Simulation summary

| Crystal | Symmetry | System | Functional | Debye characteristic temperature from elastic data [K] | experiment |
|---|---|---|---|---|---|
| tetragonal HfNbC2 | P4/nmm, no. 129 | 2 + 2 superlattice | GGA-PBEsol | 640.7 | - |
| rhombohedral MgSiS3 | R-3, no. 148 | - | GGA-PBEsol | 510.9 | - |
| tetragonal NiPtAl | I4mm, no. 107 | - | GGA-PBEsol | 353.9 | - |
| trigonal Ru2Ir | P-3m1, no. 164 | - | GGA-PBEsol | 530.2 | - |
| cubic Sc3PbS4 | Pm-3m, no. 221 | - | DFT-LDA | 393.5 | - |
| Be2TeSe | P-4m2 | - | DFT-LDA | 390.0 | - |
| rhombohedral ordered AlP0.5As0.5 | R-3m, no. 166 | - | r²SCAN | 478.1 | - |
| hexagonal InN | - | +0.5% uniaxial strain along [0001] | GGA-PBEsol | 374.2 | unstrained InN (P63mc): Debye temperature = 660 K (298 K) |
| hexagonal RhAl | P6_3/mmc, no. 194 | - | GGA-PBEsol | 431.0 | - |
| cubic ordered Rb0.5K0.5MgF3 | Fm-3m, no. 225 | - | GGA-PBE | 479.4 | - |
| rhombohedral LuBSe3 | R-3c, no. 167 | - | DFT-LDA | 241.0 | - |
| SnGeSi4 | I-4m2 | - | DFT-LDA | 447.5 | - |
| CdS | Cmc21 | - | GGA-PBEsol | 217.5 | CdS (P63mc): Debye temperature = 215 K (from elastic constants, low-temperature limit, T = 0) |
| rhombohedral MoSiC2 | R3m, no. 160 | - | GGA-PBEsol | 634.9 | - |
| trigonal HfWSi | P3m1, no. 156 | - | GGA-PBEsol | 225.1 | - |
| cubic Ba3PbSe4 | Pm-3m, no. 221 | - | PET-OMAD-S (machine-learned potential) | 193.9 | - |